{"compound": "LaRuPF", "space_group": "P4/nmm, no. 129", "method": "r²SCAN", "average net Bader charge per La atom [e]": 1.87, "average net Bader charge per Ru atom [e]": -0.27, "average net Bader charge per P atom [e]": -0.75, "average net Bader charge per F atom [e]": -0.85}